We ran DD-r²SCAN on Cl$_{i}$ migration in diamond-cubic germanium (path: the lowest for long-range travel, charge +1) (remark: a rival form or path lies close; the same calculation in r2SCAN missed its lab check) and found that its lowest eigenvalue of the saddle-point elastic dipole tensor relative to the orientation-averaged ground state (positive for lattice expansion) is -2.5 eV, its intermediate principal value of the saddle-point elastic dipole tensor relative to the orientation-averaged ground state (positive = expansive) is -1.7 eV and its maximum eigenvalue of the elastic dipole difference P$_{saddle}$ − ⟨P$_{gs}$⟩, with ⟨ ⟩ the average over orientations (positive = expansive) is 9.1 eV.
We ran PBEsol ΔSCF on r²SCAN+rVV10 geometries on a C atom (in C5HF6O2; bonded to 3 F and C; one of 2 alike) of reacted hexafluoroacetylacetone (enol) (split into C5HF6O2 (on Zr) and H (on O)) on hydroxylated monoclinic ZrO2(-111), with 4.5 bridging OH per nm² (coverage 0.75 per nm²) (remark: not checked against measurements; other products may be lower) and found that its C 1s CLS (reference: C in gas-phase Hhfac, bonded to 3 F and C, heavy-neighbour distances 1.32, 1.34, 1.35, 1.54 Å) is -1.35 eV.
When wurtzite AlN with Ca on 16.7% of the cation sites and Zr on 16.7% of the cation sites ((0001) film at -3% biaxial strain, one quasi-random Al32Ca8Zr8N48 cell) is calculated with r²SCAN+rVV10 (remark: this method missed its lab check), the piezoelectric coupling coefficient k$_{t}$^2 is 3.8 %.
When a vacuum-separated HfO$_{2}$ (001) slab containing 3 cation layers and constructed from the monoclinic structure (space group P21/c) (uncovered surfaces) is calculated with HSE06 on r²SCAN+rVV10 geometries (remark: not checked against measurements; it may have no barrier to the lower form; only metastable; the k-mesh can miss a band edge), the electron affinity from the bulk band edge for the surface with the higher vacuum level is 2.92 eV and the bulk-referenced electron affinity (lower-vacuum-level side) is 2.69 eV.
When gaseous CHFCHCF2 is calculated with ωB97M-V//ωB97X-D3(BJ) (remark: not checked against measurements), the adiabatic electron affinity EA_ad is 0.86 eV.
We ran r²SCAN on r²SCAN+rVV10 geometries on intact adsorbed CF3COOH on Mo(110)-(2×1) with 0.5 ML of O in threefold hollow sites (coverage 0.89 × 10¹⁴ cm⁻²) (remark: at best metastable, as a reacted form is lower) and found that its work function after adsorption is 4.91 eV.
When the reaction O(surface) + 1/2 S2(g) → S(surface) + 1/2 O2(g) on S-substituted wurtzite ZnO(10$\bar{1}$0) (8.9 O per nm² replaced, starting from the bare surface) (1.34 nm² surface cell) is calculated with HSE06//r²SCAN+rVV10 (remark: not checked against measurements; a rebuilt layer, which a real surface needn't reach), the integral reaction energy at this coverage, averaged from zero coverage is 0.74 eV.
We ran r²SCAN-D4/SMD//B3LYP-D4 on the Ge(SiH$_{3}$)$_{2}$(OH)-GeH$_{3}$/OH⁻ etch reaction (SiGe cluster model, Ge-Ge bond breaking, aqueous) (extra explicit waters: 3, etchant: 1 M, mechanism: associative) (remark: this method missed its lab check) and found that its Gibbs energy ΔG of the post-reactive complex relative to the reactants at infinite separation (25 °C) is 19.2 kJ mol⁻¹.
We ran HSE on Au on B's site in h-BN [P63/mmc] and found that its no-phonon line energy for hole trapping by the defect in charge state -1 is 2.94 eV, its reorganisation energy λ for hole capture by a centre of charge -1 is 0.37 eV, its average phonon energy for hole capture in charge state -1 is 126 meV, its Huang–Rhys factor S (lower bound, hole capture, q = -1) is 3.0, its classical barrier ΔE$_{b}$ for non-radiative hole capture in the -1 charge state is 4.44 eV and its emission peak energy for radiative hole capture in charge state -1 is 2.57 eV.
When the Frank partial of vacancy type in Si [Fd-3m] (Burgers vector 1/3⟨111⟩, line along ⟨110⟩, fault plane (111), core structure: 5/7 ring, with every atom fourfold, dipole array with cores 16 Å apart) is calculated with r²SCAN (remark: not checked against measurements), the lower end of the bond-angle range in the core region is 85 degrees, the largest bond angle in the core is 134 degrees, the lowest Voronoi volume change per atom with respect to the bulk, dislocation core is -10.0 % and the maximum change in atomic Voronoi volume relative to bulk at the dislocation core is 9.8 %.
We ran ωB97M-V/SMD//B3LYP-D4 with 12 explicit outer waters on aqueous [VO(O2)(OH)2]⁻ (roughly square pyramidal, singlet, ligand bound by 2 O; ligand, in any protonation state: peroxide) and found that its total IAO charge on the outer water molecules is -0.14 e.
When the reaction IrF* → Ir* + F* on Ir(211) is calculated with rev-vdW-DF2 (remark: this method puts whole depositions too far uphill), the reaction energy relative to isolated adsorbed species, without coadsorbate interactions is 0.41 eV.
We ran PBEsol on rescaled r²SCAN geometries on a free-standing [001] nanowire (d = 0.62 nm) of rhodium monosilicide [Pnma] (14 atoms per unit cell, composition Rh$_{7}$Si$_{7}$) (remark: this method missed its lab check on elements' work functions) and found that its WF is 4.46 eV.
When P21/c HfO$_{2}$ co-doped with 6.25% Nb on the cation sublattice and 3.12% N on the anion sublattice (zero stress, one Hf$_{30}$Nb$_{2}$O$_{62}$N$_{2}$ special quasirandom structure (SQS)) is calculated with r²SCAN+rVV10 (remark: not checked against measurements), the Hill bulk modulus, B$_{H}$ is 201 GPa and the G$_{H}$ is 104 GPa.
We ran r²SCAN+rVV10 on rs-GaN with 8.33 cation% Ca and 4.17 cation% Ta (zero stress, one Ga$_{42}$Ca$_{4}$Ta$_{2}$N$_{48}$ special quasirandom structure (SQS)) and found that its effective coordination number (ECN) of Ga is 5.7, its mean bond length at Ga sites is 2.112 Å, its effective coordination number (ECN) of Ta is 5.8, its mean bond length at Ta sites is 2.095 Å, its effective coordination number (ECN) of Ca is 6.0 and its mean bond length at Ca sites is 2.309 Å.
When Hf$_{0.5}$Zr$_{0.5}$O$_{2}$ in the polar orthorhombic Pca2_1 structure with La replacing 6.25% and Ti replacing 3.12% of the cations, charge-balanced by vacancies on 1.56% of the O sites (zero stress, single Zr$_{15}$Hf$_{14}$La$_{2}$TiO$_{63}$ SQS, single domain, axis 1 ∥ long axis, axis 3 ∥ P (fluorite reference)) is calculated with r²SCAN (remark: not checked against measurements), the piezoelectric coefficient e$_{33}$ is -1.57 C/m2, the piezoelectric coefficient e$_{31}$ is -2.30 C/m2, the piezoelectric coefficient e$_{32}$ is -1.86 C/m2, the piezoelectric coefficient e$_{15}$ is -0.44 C/m2 and the piezoelectric coefficient e$_{24}$ is 0.61 C/m2.
We ran transition-state theory on HSE06-D3(BJ)//r²SCAN+rVV10 on the reaction O-H* + Ru(EtCp)(dmpd) → O-Ru(EtCp)* + Hdmpd (Ru(EtCp)(dmpd) = (2,4-dimethylpentadienyl)(ethylcyclopentadienyl)ruthenium) at a full inhibitor layer of acetic acid (bound by AcOH + OH* → C2H3O2* + H2O; 3.4 per nm²) on amorphous SiO2 with 4.1 OH per nm² (1.45 nm² cell, gas at 10 Pa) (remark: not checked against measurements; from a constrained structure, not a true saddle; one patch of a glass that a learned potential made; the slab has a lower form; with estimated vibrations) and found that its base-10 logarithm of the reverse rate coefficient in s⁻¹ at 250 °C is 11.8 and its log10 of the reactive sticking probability at 250 °C is -17.0.
When a rutile (100) TiO$_{2}$/HfO$_{2}$ SL (2 and 1 cation planes in turn, stress-free, space group Pnn2) is calculated with DD-PBE0 on r²SCAN+rVV10 geometries (remark: not checked against measurements; the rutile cell can't hold a distortion that may lower it), the theoretical VBM–CBM gap is 3.63 eV.
When the initial uptake of MoO2Cl2 after the inhibitor 3-hexyne (100 Pa; a layer with a one-molecule gap in each cell wherever it stays) on amorphous MoO$_{3}$ slab model of molybdenum native oxide with 4.1 OH/nm² compared to an amorphous HfO$_{2}$ slab with 6.7 OH/nm² (10 Pa precursor partial pressure) is calculated with transition-state theory on rev-vdW-DF2//r²SCAN+rVV10 (no better than guessing on published processes) (remark: this method missed its lab check on sticking probabilities; first steps on ideal surfaces, not a film's selectivity; one patch of a glass that a learned potential made; the limits are for a further step that takes 1 s or no time; this approach missed its lab check on selectivity; uptake on oxidised Mo is rough), the lower-bound log₁₀ uptake-rate ratio, oxidised Mo/HfO$_{2}$, at 250 °C is -7.1, the lower-bound log₁₀ uptake-rate ratio, oxidised Mo/HfO$_{2}$, at 400 °C is -6.4, the lower-bound log₁₀ uptake-rate ratio, oxidised Mo/HfO$_{2}$, at 550 °C is -5.6, the upper limit of lg(R_Mo,ox/R_HfO$_{2}$) at T = 250 °C is -2.2, the upper limit of lg(R_Mo,ox/R_HfO$_{2}$) at T = 400 °C is -2.6 and the upper limit of lg(R_Mo,ox/R_HfO$_{2}$) at T = 550 °C is -2.5.
We ran LAK on r²SCAN geometries on an H atom (of a hydroxyl; nearest O at 1.014 and 1.64 Å; its O has Ga at 1.92 Å (which has 4 O), Ga at 2.12 Å (5 O), Zn at 2.28 Å (5 O)) at interstitial H (charge -1; as a hydroxyl; nearest metals Ga at 2.5 Å, Ga at 2.6 Å, Zn at 2.6 Å, In at 2.7 Å and Ga at 2.8 Å) in amorphous InGaZnO4 (cooled at 270 K/ps) (remark: such values missed their lab check, which had only other elements; a learned potential made the glass; it may ionize in a larger cell; metals trap two of the electrons, and in HSE06 such forms are almost never as stable as charge +1; includes a lasting rearrangement of the glass) and found that its ²H quadrupolar coupling constant (C_Q) is 0.161 MHz and its asymmetry parameter of the nuclear quadrupole interaction is 0.09.
We ran rev-vdW-DF2 on acac adlayer on mixed Ni/Si-terminated NiSi(111) (1.16 nm² cell, acac: acetylacetonate) (remark: not checked against measurements; a wider cell binds a lone adsorbate more strongly) and found that its mean formation energy per adsorbate at 0.9 per nm², referenced to CH$_{4}$(g), H$_{2}$O(g) and H$_{2}$(g) is 3.29 eV.
We ran ωB97M-V//ωB97X-D3(BJ) on the electron-induced dipolar dissociation of gaseous SiHBr$_{3}$ into Br⁻ and SiHBr$_{2}$⁺ (remark: not checked against measurements) and found that its reaction threshold energy from thermochemistry at 0 K is 8.18 eV.
We ran HSE on an aluminum-for-lead substitution in lead zirconium oxide [Pbam] (4h Wyckoff site, 8 O neighbours, mean distance 2.73 Å) (remark: a lower state may be missing; a charge may not be stable; a further charge may be stable; not checked against measurements) and found that its lowest charge state that is stable is -1 e.
We ran CCSD(T)//ωB97X-D3(BJ) on electron-impact cracking of MoOClI gas to MoClI⁺ + O + 2e⁻ (remark: not checked against measurements; some of this molecule's thresholds have a large triples correction) and found that its reaction threshold energy from thermochemistry at 0 K is 15.08 eV.
We ran B3LYP-D4/C-PCM on the third transition state in the aqueous cleavage of the Si-N bond of Si(NH2)3-N(CH3)SiH3 (a cluster model of SiCN) by HF with H3O⁺ (3 further explicit waters, etchant at 1 mol/L, its parts already together, associative path; at this point: 2 H transfers) and found that its Si–N distance to the leaving group is 1.784 Å and its abs(ν$_{imag}$) is 1042 1/cm.
We ran HSE06 on r²SCAN+rVV10 geometries on AlN:B (4.17 cat%), layered hexagonal structure with the layers fixed flat (ε$_{xx}$ = ε$_{yy}$ = +2% referred to the wurtzite phase's (0001) plane, one SQS realization, Al$_{46}$B$_{2}$N$_{48}$) (remark: not checked against measurements) and found that its valence-band edge referenced to that of the wurtzite film, with anion-site alignment is 1.17 eV and its lowest unoccupied eigenvalue with the wurtzite film's set to zero (anion alignment) is 0.55 eV.
When the gas-phase reaction LiCp + H2O → Li(OH) + CpH is calculated with CCSD(T)//PBE0-D3(BJ) (remark: not checked against measurements; the saddle lies below the separated products; the barrier from the reactants' complex may be much higher), the enthalpy of activation, ΔH‡, at T = 298 K for a single step, with separated reactants as the zero of enthalpy is 38.2 kJ mol⁻¹.
When the reaction Si-Si + H2O → Si-OH + H-Si of one molecule with one Si-Si bond in a-Si:H supercell of composition H$_{12}$Si$_{108}$ (hydrogen atomic fraction 10%) (representative site, bond length 2.35 Å, first shell of attacked Si: 4 Si, first shell of leaving Si: 4 Si at 98°, 100°, 102° to the bond) is calculated with r²SCAN+rVV10 (remark: barely checked against measurements; a learned potential made the glass; other bonds change too; some cells of the glass have a lower form; probably about 0.2 eV too low, to judge by coupled cluster on molecules; the highest of 3 saddles), the E(TS) − E(free molecule) − E(empty glass) is 2.00 eV.
When the zirconium-hydrogen pair (Zr$_{Al}$–H$_{i}$) in alpha-aluminium oxide [R$\bar{3}$c] (charge 0, C3 symmetry, local vibrational mode: the highest of 2, mainly a stretch of Zr-H) is calculated with r²SCAN, the harmonic vibrational frequency is 2308 1/cm and the harmonic wavenumber with deuterium substituted for the hydrogen atom of the defect is 1644 1/cm.
When polar orthorhombic (Pca21) HfO2 with N on 3.12% of the anion sites and compensating vacancies on 1.56% of the O sites ((111) film at 0% biaxial strain, Hf32O61N2 cell) is calculated with DFT-LDA (remark: not checked against measurements), the average clamped static dielectric constant is 21.1, the low-frequency dielectric constant along the growth direction at constant strain is 21.0, the mean optical dielectric constant is 5.24, the long-axis (a) static dielectric constant, strain-clamped is 19.2, the κ along b (static, fixed strain) is 22.6 and the ε$_{33}$^S (static, polar axis c) is 21.4.
We ran r²SCAN+rVV10 on the short-circuited TiB$_{2}$/wz-GaN/TiB$_{2}$ heterostructure (Ti-terminated electrodes, all layers (0001)-oriented) (8-cation-layer film, TiB$_{2}$ electrodes (AlB$_{2}$ structure) strained to the film's lattice, monodomain, sharp interfaces) (remark: not checked against measurements; the electrode is strained by up to 5.2%; carriers spilled into the film in r2SCAN+rVV10, so barriers and fields reflect a pinned band edge, not the interface) and found that its out-of-plane polarization at the film center normalized to the bulk value is 102 %.
When monoclinic (P21/c) Hf0.5Zr0.5O2 with Be on 9.38% of the cation sites and compensating vacancies on 4.69% of the O sites (stress-free, one quasi-random Zr15Hf14Be3O61 cell) is calculated with HSE (remark: not checked against measurements), the pseudocubic lattice parameter, shortest axis is 5.144 Å, the intermediate pseudocubic lattice constant is 5.158 Å and the max(a$_{pc}$, b$_{pc}$, c$_{pc}$) is 5.315 Å.